Computed values

When the (2 0 1) facet of Nd₂(CN₂)NCl (Cmmm) is calculated with r2SCAN+rVV10, the surface energy is 0.78 J/m².

When the (1 0 1̄) facet of MnFe₄Ga (P1̄) is calculated with DFT-r2SCAN, the surface energy is 1.92 J/m².

When the (101̄0) facet of Ti₄AlBN₂ (P6₃/mmc) is calculated with DFT-r2SCAN, the surface energy is 1.85 J/m².

We ran DFT-r2SCAN on the (1 1 3) facet of CuAu-ordered Ga₂AsP and found that its surface energy is 0.98 J/m².

When the (0 0 1) facet of Bi₂ScS₄Br (P2₁/m) is calculated with r2SCAN+rVV10, the surface energy is 0.20 J/m².

When the (1 0 2) facet of TiMoAs₂ (Pmc2₁) is calculated with DFT-r2SCAN, the surface energy is 1.48 J/m².

When the (100) surface of Zn2GeS4 (I-42m) is calculated with DFT-r2SCAN, the surface energy is 0.45 J/m².

We ran DFT-r2SCAN on the (0 0 1) facet of CuCd₂GaS₄ (Cm) and found that its surface energy is 0.38 J/m².

When the (101̄0) facet of Th₂PbC (P6₃/mmc) is calculated with DFT-r2SCAN, the surface energy is 1.04 J/m².

When the (0 2 1) facet of InAlO₃ (Pnma) is calculated with DFT-r2SCAN, the surface energy is 1.64 J/m².

We ran DFT-r2SCAN on the (0 1 1) facet of Ba₂FeO₄ (P2₁/c) and found that its surface energy is 0.68 J/m².

When the (112) surface of CuMnGaS3 (Cm) is calculated with DFT-r2SCAN, the surface energy is 0.59 J/m².